DFT results

Task: estimate the r2SCAN+rVV10 result for the reaction SiH3Cl(g) → SiH3* + Cl* (dissociative adsorption) at neighbouring atoms of two dimers in one row (bare Ge and bare Ge) on otherwise H-saturated Si(001)(2×1) (2.36 nm² cell).
Answer: zero-point energy correction to the activation energy from the adsorbed state 0.01 eV, change in the transition-state energy on including ZPE, versus separated reactants 0.02 eV, ZPE contribution to the adsorption energy of the precursor state before reaction 0.01 eV and zero-point vibrational energy (ZPVE) correction to the reaction energy of the product relative to the separated reactants 0.01 eV

Q: What does r2SCAN+rVV10 give for the etch step (*O)SnF3 + HCl(g) → *OH + SnClF3(g) (HCl breaking the last Sn-O back bond; once the site has reacted with 2 HF; Sn in place of the reacting Si atom; the site also has a dative bond to *OH) on α-cristobalite SiO2(101) with 4.9 single silanols per nm² (1.63 nm² cell) (remark: the saddle covers only part of the step)?
A: The ZPE correction to the activation energy from the adsorbed state is -0.04 eV and the transition-state ZPVE relative to that of the separated reactants is 0.01 eV.

Q: What does r2SCAN+rVV10 give for the etch step CCl4(g) → CCl3 (on 1 Ge) + Cl (on 1 Ge) (CCl4 breaking its C-Cl bond) on bare Ge(100)-p(2×2) buckled-dimer surface (1.28 nm² cell)?
A: The zero-point correction to the activation barrier from the adsorbed state is -0.03 eV, the difference in zero-point vibrational energy between the transition state and the separated reactants is -0.02 eV, the zero-point energy contribution to the adsorption energy prior to reaction is 0.01 eV and the zero-point vibrational energy correction to the reaction energy, separated reactants to product is 0.01 eV.

Task: estimate the r2SCAN+rVV10 result for the reaction SiH2CH3* + H* → SiH2* + CH4(g) (elimination from an adsorbed fragment; the group's CH3 leaves with the other site's H) at two neighbouring atoms of a step's edge (Si-SiH2CH3 and Si-H) on otherwise H-passivated Si(001)-2×1 surface with non-rebonded SB steps (4.73 nm² cell).
Answer: ΔZPE‡ -0.07 eV

Task: estimate the r2SCAN+rVV10 result for the reaction O-H* + O-Hf(NEt2)3* → (O)2Hf(NEt2)2* + HNEt2 (later ligand exchange; following O-H* + Hf(NEt2)4 → O-Hf(NEt2)3* + HNEt2; the grafted Hf is bonded to two O of the surface) on m-HfO₂(-111) surface with mixed hydroxylation, 2.3 bridging and 2.3 terminal OH per nm² (1.31 nm² cell).
Answer: ΔZPE‡ -0.13 eV and change in zero-point energy on reaction to the separated products 0.02 eV